SnRhTe (space group P21/c, #14), +3% biaxial strain in the (010) plane by GGA-PBEsol → energy relative to the unstrained cell 22.87 meV/atom, mean in-plane stress, positive in tension 5.338 GPa
In2PAs (space group Pm), +1.5% biaxial strain in the (100) plane by r²SCAN → energy relative to the unstrained cell 4.385 meV/atom, mean in-plane stress, positive in tension 1.716 GPa
ZnHg4SeTe4 (space group I-4m2, #119), +2% biaxial strain in the (001) plane by Stillinger-Weber (force field) → energy relative to the unstrained cell 4.289 meV/atom, mean in-plane stress, positive in tension 1.076 GPa
Sn7Ni2La3 (space group Cmmm, #65), -0.8% uniaxial strain along [010] by SevenNet-0 (machine-learned potential) → energy relative to the unstrained cell 0.283 meV/atom, uniaxial stress, positive in tension -0.441 GPa
Ga6NP5 (space group P3m1, #156), +1% biaxial strain in the (0001) plane by SCAN+rVV10 → energy relative to the unstrained cell 2.755 meV/atom, mean in-plane stress, positive in tension 1.978 GPa
AlFe2B2 MAB phase, +1.8% shear strain between [100] and [001] by r²SCAN (remark: doubtful) → energy relative to the unstrained cell 1.679 meV/atom, shear stress 3.293 GPa
Sn4PdNiOs2Ta4 (space group I-4, #82), -1.5% biaxial strain in the (001) plane by GGA-PBEsol → energy relative to the unstrained cell 7.448 meV/atom, mean in-plane stress, positive in tension -4.214 GPa
BaGe4O9 (space group P321), -1.6% biaxial strain in the (11-20) plane by MACE-MPA-0 (machine-learned potential) → energy relative to the unstrained cell 3.598 meV/atom, mean in-plane stress, positive in tension -2.612 GPa